DFT results

Compound & Symmetry & Case & Theory & Remark & Result \\
\hline
Be$_{2}$SnSiAs$_{4}$ & I-4 & - & r2SCAN+rVV10 & - & elongation of the equilibrium morphology 1.05; flatness of the Wulff construction 1; dominant facet family's share of the equilibrium crystal shape (ECS) area 36 %; Wulff-averaged surface energy 1.085 J m-2; energy of formation of a 5 nm nanocrystal -0.089 eV/atom; particle sphericity from the Wulff construction 0.96 \\
NiAu$_{3}$ intermetallic & P4/mmm & - & DFT-r2SCAN & - & minimum site-exchange energy of two unlike atoms 0.57 eV \\
lanthanum iridium germanide (LaIrGe$_{3}$) & I4mm & (112) slab & DFT-r2SCAN & - & specific surface energy 1.1 J m-2 \\
Ni$_{4}$Rh$_{3}$ intermetallic & I4/mmm & - & DFT-r2SCAN & - & highest magnetic moment on any atom 0.96 Bohr magnetons; net magnetization 0.82 T; abs(P(E$_{F}$)) 48 %; ferromagnetic stabilization energy relative to the lowest competing magnetic order 4 meV per magnetic atom \\
lanthanum tin tungsten oxide (La$_{17}$Sn$_{6}$WO$_{36}$) & P1 & - & DFT-r2SCAN & the magnetic order is undecided & highest magnetic moment on any atom 0.32 Bohr magnetons; net magnetization 0.01 T; ferromagnetic stabilization energy relative to the lowest competing magnetic order 0.0 meV per magnetic atom \\
YGe3 & Cmcm & (010) surface & PET-MAD & - & adsorption energy of intact H$_{2}$ from a machine-learned potential, with geometries optimized by the same potential -0.09 eV \\
zirconium gallium carbide (Zr$_{3}$GaC) & Cmcm & point defect B$_{\mathrm{i}}$ & DFT-r2SCAN & - & binding energy for single-B insertion -0.48 eV; excess volume of the cell with one added B atom over the pristine cell 8.6 Å3; M$_{tot}$(host cell + one B atom) − M$_{tot}$(host cell) 0.00 Bohr magnetons \\
Lu$_{2}$CoAl$_{3}$ intermetallic & P6$_{3}$/mmc & - & DFT-r2SCAN & - & ΔE$_{f}$ -0.5 eV/atom \\
titanium niobium germanide (Ti$_{3}$Nb$_{2}$Ge$_{3}$) & P6$_{3}$/mcm & (10-12) slab & DFT-r2SCAN & - & specific surface energy 1.9 J m-2 \\
barium niobium oxide (Ba$_{4}$Nb$_{2}$O$_{9}$) & P321 & (10-11) slab & DFT-r2SCAN & - & specific surface energy 0.7 J m-2 \\
ordered Cd$_{0.25}$Zn$_{0.75}$Se & I-42m & - & r2SCAN+rVV10 & - & density 5.45 g/cm³; energy relative to the most stable decomposition products 7 meV atom⁻¹; cohesive energy E$_{c}$ 2.94 eV/atom \\
calcium tin oxide (Ca$_{2}$Sn$_{3}$O$_{8}$) & R-3m & (0001) slab & DFT-r2SCAN & - & ionization energy 4.4 eV \\